DFT results

thermal atomic layer deposition of molybdenum on molybdenum (321) by alternating exposures to first Mo((CH3)3CN)2(N(CH3)2)2 and then NH3, doses: 10 Pa for 2 s then 100 Pa for 10 s, with 5 s purges / a mean-field microkinetic model on optB88-vdW//rev-vdW-DF2 (worse than guessing on published processes) (remark: this model missed its lab check; every site acts as a step edge in the model; the model has no sink for the precursor's carbon, so any that stays limits growth; saturation is unsure, as dense layers rebuild the surface; no growth of Mo, with solid C favoured; that may be false, as this functional puts deposition too far uphill) / net per-cycle Mo growth at 100 °C 0.00 atoms/nm² / net per-cycle Mo growth at 200 °C 0.00 atoms/nm²